wurtzite GaN (P63mc), Si on Ga's site next to a vacancy of Ga
functional: HSE
(+/0) level relative to the valence band maximum: 0.94 eV
donor ionization energy (+/0): 2.26 eV
acceptor ionization energy (0/−): 1.48 eV
(0/−) level's depth below the conduction band minimum: 1.72 eV
(−/2−) level relative to the valence band maximum: 1.86 eV
(−/2−) level's depth below the conduction band minimum: 1.33 eV

Sr2CaWO6 (P21/c), O vacancy, site 4e at 0.27 0.73 0.45, in the growth that favours it most
functional: r2SCAN with HSE06 band edges
remark: further charges may be stable
formation energy in the +2 charge state with the Fermi level at the valence band maximum: -5.37 eV
formation energy in the +1 charge state with the Fermi level at the valence band maximum: -1.81 eV
formation energy in the 0 charge state with the Fermi level at the valence band maximum: 2.39 eV

Bi2GeS4 (R-3m), Bi and Ge on each other's sites, charge: 0
functional: r2SCAN+rVV10
energy required to interchange two atoms on nearby lattice sites: -0.04 eV

FeSbS (P2_1/c), (001) slab, Sb-terminated, with S beneath
functional: r²SCAN
half the trace of the surface stress tensor (tensile positive): 0.5 N/m

La5Pd2O12 (C2/m), (100) surface, ending in 4 O over 2 La
functional: r²SCAN
work function: 6.17 eV

In2ZrI4Cl2 (C2/m)
functional: r2SCAN+rVV10
convex hull distance ΔE_hull: 28 meV per atom
cohesive energy (E_coh): 3.30 eV/atom
ρ_calc: 4.75 g/cm³
ΔHf (incl. SOC): -1.096 eV/atom

ilmenite CdSnO3, (10-14) slab, O-terminated, with 2 O beneath
functional: r²SCAN
offset of occupied surface levels above the VB edge: 0.46 eV
half the trace of the surface stress tensor (tensile positive): 2.0 N/m

Mg4TiN4 (P-1), neutral N vacancy, site 2i at 0.34 0.32 0.53, N-rich
functional: r²SCAN
unrelaxed formation energy E_f: 3.76 eV
Δμ_tot: 1 μ_B

orthorhombic BaGeO3, neutral vacant Ge site, in the germanium-rich limit
functional: r²SCAN
Δμ_tot: 0.0 μ_B

ordered ZnGe0.5Si0.5P2 (I-4), antisite Ge on the Zn sublattice, 2a position (0, 0, 0), optimal growth conditions for forming this defect
functional: r2SCAN with HSE06 band edges
remark: further charges may be stable
midgap formation energy: 0.94 eV

SrZnO2 (Pnma), neutral vacant Zn site, in the zinc-rich limit
functional: r²SCAN
formation energy: 5.14 eV

RuMo2Se4 (P-1)
functional: r2SCAN with HSE06 band edges
p-type doping limit above the VBM: -0.55 eV
EC − EF at the n-type dopability limit: -0.27 eV

Cu2SiS3 (Cmc2_1), antisite Si on the S sublattice, 4a position (0, 0.34, 0.84), optimal growth conditions for forming this defect
functional: r2SCAN with HSE06 band edges
remark: further charges may be stable
midgap formation energy: 1.59 eV

MgZnSe2 (Pna21), Zn on Mg's site, in the growth that favours it most
functional: r2SCAN+rVV10 with HSE06 band edges
midgap formation energy: 0.02 eV

L12 HoAl3, (111) slab, HoAl3-terminated, with HoAl3 beneath
functional: r²SCAN
half the trace of the surface stress tensor (tensile positive): 0.4 N/m

Ba2Sn3O8 (C2/m), antisite Sn on the Ba sublattice
functional: HSE
remark: further charges may be stable
(2+/0) level relative to the valence band maximum: 1.66 eV
(2+/0) level's depth below the conduction band minimum: 2.20 eV